Calculated properties

With r2SCAN+rVV10, we obtain for the reaction Si-N + HBr → Si-Br + H-N of one molecule with one Si-N bond in glassy Si$_{4}$O$_{5}$N$_{2}$ (encounter complex before reaction, one 1.73 Å bond chosen as representative, attacked Si (3 O, 1 N), leaving N (3 Si, at 111° and 117° to the bond)) (remark: a learned potential made the glass) a r(Si_attacked–N_leaving) of 1.73 Å, a r(Si_attacked–Br_molecule) of 4.74 Å, an internuclear distance r from the transferred H to the Br of the attacking molecule of 1.44 Å and a distance of the transferred hydrogen atom from the leaving nitrogen atom of 5.97 Å.